{"formula": "CuPt-ordered AlInP2", "case": "Ge dopant on an In site, 1 in 7", "xc": "DFT (PBE)", "remark": "doubtful", "net spin moment of the cell [μB]": 0.407, "largest spin moment on one atom [μB]": 0.044}
{"formula": "gallium telluride GaTe", "case": "As dopant on a Te site in a sheet, 1 in 18", "xc": "DFT (PBEsol)", "remark": "doubtful: the moment doesn't fit the electron count, so bands are partly filled on this k-mesh", "net spin moment of the cell [μB]": 0.500, "largest spin moment on one atom [μB]": 0.062}
{"formula": "barium niobium oxide Ba4Nb2O9", "sg": "P6_3/m", "case": "Hf dopant on a Nb site, 1 in 4", "xc": "DFT-LDA", "net spin moment of the cell [μB]": 1, "largest spin moment on one atom [μB]": 0.134}
{"formula": "GeO4Si", "sg": "C222_1", "case": "Al dopant on a Si site, 1 in 4", "xc": "DFT (PBEsol)", "net spin moment of the cell [μB]": 1, "largest spin moment on one atom [μB]": 0.152}
{"formula": "β-Si3N4", "sg": "P63/m", "case": "C substituting for N (site 2 of 2), 12.5% C", "xc": "DFT (r2SCAN)", "remark": "doubtful", "net spin moment of the cell [μB]": 0.111, "largest spin moment on one atom [μB]": 0.051}
{"formula": "Al3GaO6", "sg": "R3", "case": "Mo substituting for Al (site 3 of 3), 1 in 12", "xc": "DFT (PBEsol)", "net spin moment of the cell [μB]": 3}
{"formula": "SiSn", "sg": "F-43m", "case": "neutral Sn vacancy, 32-atom cell", "xc": "hybrid DFT (HSE06)", "remark": "doubtful", "net spin moment of the cell [μB]": 0.246, "largest spin moment on one atom [μB]": 0.012}
{"formula": "O2Ti(B)", "sg": "C2/m", "case": "neutral Ti monovacancy (5-fold site), 36-atom cell", "xc": "DFT (r2SCAN)", "net spin moment of the cell [μB]": 2, "largest spin moment on one atom [μB]": 0.406}
{"formula": "BrClLi2", "sg": "P4/mmm", "case": "Pb dopant on a Li site (next to 2 Br and 4 Cl), 1 in 16", "xc": "DFT (PBEsol)", "net spin moment of the cell [μB]": 1, "largest spin moment on one atom [μB]": 0.206}
{"formula": "CsLiBr2", "sg": "P4/nmm", "case": "neutral Br vacancy (6-fold site), 32-atom cell", "xc": "RPBE", "net spin moment of the cell [μB]": 0.923, "largest spin moment on one atom [μB]": 0.426}
{"formula": "15R-SiC", "sg": "R3m", "case": "neutral Si vacancy (site 2 of 5), 70-atom cell", "xc": "DFT (PBEsol)", "net spin moment of the cell [μB]": 2, "largest spin moment on one atom [μB]": 0.330}
{"formula": "tungsten titanium oxide WTi3O8", "sg": "Cmmm", "case": "neutral O monovacancy (site 2 of 3), 24-atom cell", "xc": "hybrid DFT (HSE06)", "net spin moment of the cell [μB]": 4, "largest spin moment on one atom [μB]": 0.482}